DFT results

At the DFT-PBEsol level, LaY3O (lanthanum yttrium oxide) in P4/mmm (remark: doubtful: the cell and its end members may not have kept one structure) shows an energy of mixing ΔE_mix (reference states: La4O and Y4O, both in space group Pm-3m) of -15.90 meV per atom.